First-principles data

Crystal, Symmetry, System, Method, Remark, Result
cubic Li3YMg4, "Im-3m, cubic", -, r²SCAN, -, calculated E_g 0.0 eV
tetragonal KCu4Se3, "P4/mmm, tetragonal", -, PBEsol, -, formation energy per atom -0.4 eV per atom
cubic Ba6HfO8, "Fm-3m, cubic", -, r²SCAN, -, bulk modulus 81 GPa
LiCaCl3, Cmc21, -, HSE06+D3, -, calculated E_g 6.9 eV
KCaBiCl6, P-31c, -, "AMSET without the carriers' screening of phonons (r2SCAN's bands fitted to HSE06's, with spin-orbit coupling)", -, μ_n at 900 K from AMSET 0.0 cm²/Vs; AMSET power factor at 900 K and optimal electron doping 0.0 μW/(cm K²); AMSET-predicted Seebeck coefficient α at 900 K for 10¹⁹ cm⁻³ electron doping -555 μV K⁻¹; maximum figure of merit zT under electron doping at 900 K using an assumed lattice thermal conductivity 0.00; AMSET electron mobility along the second-best axis at 900 K 0.0 cm²/Vs; polar optical phonon scattering rate of electrons in the pure crystal at 900 K 1618.5 per ps
V2Fe3Si, I41/amd, -, r²SCAN, -, photon-energy span of the hyperbolic band 0.00 eV; C*_ab 1; L* 79.5; redness (a*) 1; b* 0.0; lowest principal plasma energy 2.60 eV
tetragonal ScAsTe, "P4/nmm, tetragonal", temperature: 300, Boltzmann equation in the hybrid HSE06, "without scattering by electrons; metallic, and in good metals electrons carry most of the heat; the lattice part leaves out scattering by electrons, so may be too high", direction-averaged lattice thermal conductivity κ_lat at room temperature from the HSE06 phonon BTE 3.95 W/(m·K); smallest principal value of the lattice thermal conductivity tensor at room temperature (HSE06) 1.66 W/(m·K); maximum-to-minimum directional phonon thermal conductivity ratio at room temperature from HSE06 3.07
rhombohedral LaLuAl4, "R-3m, rhombohedral", -, r2SCAN+rVV10, -, net spin moment 0.0 μB per atom
monoclinic Sr3B2S6, "C2/c, monoclinic", -, Boltzmann equation in r2SCAN, -, "off-diagonal share of the lattice thermal conductivity at room temperature from r2SCAN Boltzmann transport 14.81 %; r2SCAN Boltzmann-transport lattice thermal conductivity anisotropy (highest/lowest direction) at room temperature 1.47; lowest directional κ_L at room temperature (r2SCAN, phonon BTE) 1.35 W/(m·K); mean fractional phonon linewidth at room temperature from r²SCAN Boltzmann transport calculations 2.40 %; r2SCAN direction-averaged lattice thermal conductivity κ_L at room temperature 1.63 W/(m·K)"
trigonal LiGdTe2, "P3m1, trigonal", -, "harmonic phonons (r2SCAN, with PBEsol's Born charges)", -, "minimum optical phonon frequency at q = 0 (r2SCAN, imaginary given as negative) 77 cm-1; highest zone-centre mode frequency from r²SCAN, neglecting LO–TO splitting 317 cm-1; ω_min at cell-doubling q-points (r2SCAN, negative if imaginary) 11 cm-1; frequency of the most unstable phonon mode from r2SCAN (negative, or 0 if all modes are stable) 0 cm-1; r²SCAN maximum phonon frequency ω_max 362 cm-1; mean vibrational frequency from the r²SCAN functional 133 cm-1"
Th3P4-type La3S4, -, -, PBEsol, -, London penetration depth λ_L in the clean limit 132 nm; intrinsic coherence length ξ_0 8 nm; spread of SC gap Δ(k) over the FS 13 %; electron–phonon coupling constant times mean square phonon energy 360 meV²
rhombohedral TlCr2Te4, "R-3m, rhombohedral", -, r2SCAN+rVV10, -, theoretical density 7.16 g cm⁻³; signed distance to the hull of all other phases (positive above) 12 meV atom⁻¹; crystal binding energy relative to isolated atoms 3.24 eV per atom; D(E_F) 0.30 per eV per atom
tetragonal HgBeSe2, "I-42d, tetragonal", -, "full matrix elements in PBEsol, on HSE06's bands", -, full-matrix-element hole mobility 51 cm²/Vs
orthorhombic Er2ZnGe4(102) surface, "Amm2, orthorhombic", -, r2SCAN+rVV10, -, surface energy σ 1.0 J/m²
Fe4AlGe, P3m1, (11-20) surface, r²SCAN, -, electron work function 4.6 eV
triclinic CuHgMn2O6, "P1, triclinic", -, r2SCAN+U, -, theoretical density 7.28 g cm⁻³; signed distance to the hull of all other phases (positive above) 59 meV atom⁻¹